Simulation summary

| crystal | space group | case | functional | remark | E_surf [J m⁻²] |
|---|---|---|---|---|---|
| orthorhombic Zn2Hg2CdSe5(010) surface | Imm2 | film thickness 6.3 Å | HISS | doubtful: it includes the strain energy of another functional's geometry | 0.3 |
| tetragonal RuMoHf2(110) surface | P4/mmm | film thickness 4.6 Å | HSEsol | doubtful: it includes the strain energy of another functional's geometry | 2.4 |
| rhombohedral KIBr2(11-20) surface | R-3m | film thickness 7.9 Å | PBEsol | - | 0.1 |
| tetragonal ZnHg3Se4(100) surface | I-42m | film thickness 9.0 Å | r2SCAN | - | 0.4 |
| Ta2Co2AlSb | I-42d | (110) surface, 6.1 Å film | SevenNet-l3i5 (machine-learned potential) | - | 1.7 |
| tetragonal Fe2VSc(110) surface | P4/mmm | film thickness 6.2 Å | WC | doubtful: it includes the strain energy of another functional's geometry | 2.5 |
| rhombohedral Zr3N2(0001) surface | R-3c | film thickness 7.8 Å | r2SCAN | - | 2.6 |
| Ta3Mo4 | R-3m | (0001) surface, 6.5 Å film | EAM (force field) | - | 2.7 |
| tetragonal Ti2CoSi2(100) surface | P4/mbm | film thickness 11.8 Å | LDA | doubtful: it includes the strain energy of another functional's geometry | 2.8 |
| tetragonal Ir3Si(101) surface | I4/mcm | film thickness 4.4 Å | r2SCAN | - | 2.4 |
| tetragonal Pd2Ca2Sr(100) surface | P4/mbm | film thickness 3.9 Å | WC | doubtful: it includes the strain energy of another functional's geometry | 0.9 |
| orthorhombic RhGeTe(100) surface | Pbca | film thickness 9.5 Å | PET-OMat-S (machine-learned potential) | - | 0.9 |